Calculated properties

crystal, space group, case, method, remark, result
Hf₃Mn₂Ag, "P4/mmm, No. 123", "(110) surface plane, 8.8-Å-thick slab", v2-sregTM, -, calculated band gap 0.00 eV
Cs2AgNbSe4, Fddd, "Sn substituting for Nb, 1 in 4", revM06, -, net spin moment of the cell 1 μB
Ga₆AsSb₅, "R3, No. 146", "Al(Ga) (site 4 of 4), 1 out of 12", HSEsol, -, calculated widest gap near the Fermi level 0.445 eV; calculated gap between filled and empty levels 0.445 eV
La₄GeAsS₂, "P2/m, No. 10", "Ge(As)[0], 32 atoms/cell", PBEsol, -, density of states within about 0.4 eV of the Fermi level 0.333 states/eV per atom
Ca2Rh3Al, R-3m, "neutral Rh-on-Al antisite, 24-atom cell, from the pure elements", PBEsol, -, formation energy 1.41 eV
Ir₃Rh, "I4/mmm, No. 139", "(100) surface plane, 3.8-Å-thick slab", r2SCAN+rVV10, -, work function 5.65 eV
BaSr₃Pd, "Pm-3m, No. 221", -, PBEsol, -, bulk modulus 20 GPa
AuAg₇, "Fm-3m, No. 225", "V(Au)[0], 32 atoms/cell", r2SCAN, doubtful, density of states within about 0.4 eV of the Fermi level 0.250 states/eV per atom
Co4Ga3Ge, P4/mmm, "(110) surface, 4.0 Å film", PBEsol, -, mean distance to the nearest neighbour 2.464 Å; distance between the film's outermost nuclei 2.390 Å; shortest distance between two atoms 2.433 Å
Ta₅CN₄, "P-6m2, No. 187", -, OFR2, -, density of states within about 0.4 eV of the Fermi level 0.318 states/eV per atom
SrCaLa₂In₄, "R-3m, No. 166", "Sn(In) (14-fold site), 1 out of 16", r2SCAN, -, lattice constant a 5.587 Å; lattice constant c 27.46 Å; mean distance from the doped site to its 14 nearest neighbours 3.686 Å; change in volume per atom -0.121 %
SnWMoS₆, "Cm, No. 8", "2D sheet, 2 monolayers", HSE06+D3, -, calculated band gap 1.05 eV